Computed values

crystal; space group; system; theory; remark; result
ordered In0.5Ga0.5As; -; recoil event initiated on the arsenic sublattice, zinc blende, CuAu-type order, NN shell 2 Ga + 2 In, N = 144 atoms, 0 K, recoil at ~3° to [111] and 70° to the nearest bond, impact parameter 2.2 Å w.r.t. the As atom 3.3 Å ahead, one trajectory, E_recoil = 9.95 eV; DFT (r2SCAN); not checked against measurements; maximum potential energy along the trajectory relative to the perfect crystal 8.79 eV
ordered ZnSe0.25S0.75; P-43m; yttrium replacing zinc (Y(Zn)), ordered compound, μ_i set to the pure elements; rev-vdW-DF2 with HSE06 band edges; not checked against measurements; "defect formation energy E^f for a mid-gap Fermi level -1.64 eV; stable charge state q at midgap E_F 1 e"